Computed values

formula & space group & system & functional & remark & A$_{iso}$(¹⁷⁷Hf) [MHz] & axial part (A∥ − A$_{iso}$)/2 of the ¹⁷⁷Hf hyperfine tensor [MHz] \\
\hline
baddeleyite-type hafnium oxide & - & pair made of substitutional tin on the hafnium site and interstitial oxygen (Sn$_{Hf}$–O$_{i}$), charge +1, spin 1/2, about C1 symmetry, nucleus: Hf with 8 O at 2.09 to 2.27 Å, 2.16 Å from the atom with the most spin & DD-PBE0 on HSE06 geometries & the isotropic part lacks core polarization & -15.8 & -0.49 \\
ordered Hf$_{0.5}$Zr$_{0.5}$O$_{2}$ & Pc & pair made of substitutional lanthanum on the hafnium site and substitutional scandium on the hafnium site (La$_{Hf}$–Sc$_{Hf}$), polar orthorhombic phase, Hf and Zr in alternate (001) planes, charge -1, spin 1/2, about C1 symmetry, nucleus: Hf with 7 O at 2.05 to 2.20 Å, 3.12 Å from the atom with the most spin & r²SCAN on HSE06 geometries & this charge is never the stable one; the isotropic part lacks core polarization & -8.76 & -0.28 \\